Computed values

Formula  Space group  Functional  Remark  Highest optical phonon frequency at Γ [cm-1]
BeGa<sub>2</sub>N<sub>4</sub>Th  P3<sub>1</sub>21  DFT (r2SCAN)  without LO-TO splitting  771